First-principles data

Within optB86b-vdW, a Mo-on-Ta substitution in TaVC₂ (space group No. 166) (1 in 7) (remark: doubtful: it includes the strain energy of another functional's geometry) is found to have a substitution energy of 1.30 eV.
Within GGA-PBEsol, an O-on-N substitution (next to 6 Nb) in Nb₂WCN₂ (space group No. 156) (1 in 8) is found to have a substitution energy of -1.20 eV.
Within PET-OMAD-S (machine-learned potential), a Cl-on-Se substitution in Ge₄SSeTe₂ (space group No. 6) (1 in 4) is found to have a substitution energy of 0.06 eV.
A B-on-C substitution in Zr₂CSn MAX phase (space group No. 194) (1 in 8) was studied in LDA (remark: doubtful: it includes the strain energy of another functional's geometry), where its substitution energy equals 0.78 eV.
Within GGA-PBE, a Pb-on-Na substitution in NaScO₂ (space group No. 166) (under +4.5% of biaxial strain in the (0001) plane, 1 in 7) (remark: doubtful: it includes the strain energy of another functional's geometry) is found to have a substitution energy of 4.14 eV.
A Ga-on-Sn substitution in Sr₂HfSnO₆ (space group No. 87) (1 in 4) was studied in SevenNet-l3i5+D3(BJ) (machine-learned potential), where its substitution energy equals 1.13 eV.
Within LDA, a Bi-on-Se substitution in SnWS₃Se (space group No. 156) (under -1% of biaxial strain in the (0001) plane, 1 in 4) (remark: doubtful: it includes the strain energy of another functional's geometry) is found to have a substitution energy of 1.90 eV.
Within GGA-PBE, a Si-on-Pb substitution in La₅Pb₃Cl (space group No. 193) (1 in 12) (remark: doubtful: it includes the strain energy of another functional's geometry) is found to have a substitution energy of 0.18 eV.